Computed values

[r2SCAN with HSE06 band edges] PbZrO3 in Pbam, Co on Zr's site, with the pure elements as reservoirs (remark: not checked against measurements): formation energy with Fermi level in mid gap = 7.67 eV, most stable charge with Fermi level in mid gap = -2 e
[HSE06] β-Si3N4 in P63/m, Si on N's site next to Si on N's site, charge +1, spin 1/2, on the N site with 3 Si at a mean 1.73 Å and the N site with 3 Si at a mean 1.73 Å, about C3 symmetry, nucleus: N with 3 Si at 1.71 to 1.73 Å, 5.42 Å from the atom with the most spin, mean of 3 alike (remark: this charge is never the stable one): isotropic ¹⁴N hyperfine coupling a = 0.56 MHz, axial ¹⁴N hyperfine coupling b (A∥ = a + 2b) = 0.15 MHz, quadrupole coupling eQVzz/h of ¹⁴N = -2.26 MHz, field-gradient asymmetry η = 0.28, net spin on the atom (in its Voronoi cell) = 0.002 electrons, net p spin on the atom (in its PAW sphere) = 0.002 electrons
[r2SCAN+rVV10] As2Se3 glass, reaction As-As + H2 → As-H + H-As of one molecule with one As-As bond, at one 2.54 Å bond picked for a low product, with the attacked As bonded to 2 Se and 1 As, and the leaving As to 2 Se and 1 As at angles of 84° and 114° to the bond, in the product (remark: a learned potential made the glass): Bader charge of the attacked As = 0.57 e, Bader charge of the leaving As = 0.58 e, Bader charge of the molecule's attacking H = -0.23 e, Bader charge of the transferred H = -0.20 e
[r2SCAN] Ti2AlN(0001) surface in P6_3/mmc, MAX-phase structure, 27.2 Å slab, relaxed in the 1×1 cell, cut between atomic planes 2.24 Å apart, with Ti outermost on one side and Al on the other, on the side cut with Ti outermost, for the outermost Ti atom (remark: r2SCAN probably overstates the clean faces' magnetism): outward displacement from the bulk site = -0.03 Å, lateral displacement from the bulk site = 0.00 Å, Bader charge = 1.02 e, shortest Ti-N distance = 2.066 Å, atomic magnetic moment = 0.43 μB
[optB88-vdW//rev-vdW-DF2] reaction SiH3N(CH3)2* → N(CH3)2* + SiH3* on Si-terminated CoSi2(111) precovered with 4.0 (Cp) per nm², slab cell with a surface area of 1.49 nm² (remark: the same calculation in rev-vdW-DF2 missed its lab check on clean surfaces' barriers; an adsorbed state may be short-lived; the layer has a lower arrangement that the search missed; the barrier may be too high, as the path starts above the reactants' lowest state; the barrier may be too low, as DFT didn't follow the whole path): activation barrier from the adsorbed reactant = 2.56 eV
[HSE06 on r2SCAN+rVV10 geometries] polar orthorhombic (Pca21) HfO2 with Sc on 6.25% of the cation sites and compensating vacancies on 1.56% of the O sites, (001) film at -2% biaxial strain, one quasi-random Hf30Sc2O63 cell, uniform polarization reversal with the polar and spacer layers swapping roles (remark: not checked against measurements): switching barrier = 66.5 meV per formula unit
[r2SCAN] Ga_Hf near the a-HfO2/a-InGaZnO4 interface, a-HfO2 side, 5.9 Å from interface 2, site with 7 O nearest neighbors (remark: one site in one model; the glass itself may hold the carrier; involves a charge at which the stack's own anions bond to each other; the same calculation in HSE06 missed its lab check): transition level above valence band of amorphous InGaZnO4 (+1/-1) = 0.63 eV
[RPBE//rev-vdW-DF2] SiHCl3* → SiCl3* + H* on NiSi(111) (Ni/Si-terminated) with 1.9 nm⁻² of preadsorbed acetylacetonate, 1.54 nm² cell, acac: acetylacetonate: energy of the transition state relative to the gas-phase reactant = 1.23 eV